formula & system & functional & remark & result \\
\hline
elementary step IrH(PF3)2* → Ir(PF3)2* + H* on the Si-terminated (011) surface of IrSi (axes b < a < c) & - & rev-vdW-DF2 & - & Ir-H separation at the saddle point for the dissociating bond 2.29 Å; magnitude of the imaginary frequency at the transition state in the rigid-slab approximation 384 cm-1; net atomic Bader charges summed over the adsorbate in the transition state -0.53 e; zero-point energy correction to the forward activation energy -0.04 eV \\
amorphous Si3N4 with 4.3×10¹⁴ cm⁻² NH2 and 4.3×10¹⁴ cm⁻² NH & Mo(CO)6 adsorbed on a full inhibitor layer of butyltrihydroxysilane (bound by Si(nBu)(OH)3 + NH2* → SiC4H11O3* + NH3; 3.4 per nm²), simulation cell cross-section 1.16 nm² & r2SCAN+rVV10 & one patch of a glass that a learned potential made; the slab has a lower form & closest approach of the molecule's O to any inhibitor H atom 2.05 Å; height of the precursor Mo atom above the topmost heavy atom of the undisturbed layer 1.8 Å; net molecular charge in the adsorbed state (Bader partitioning) -0.02 e \\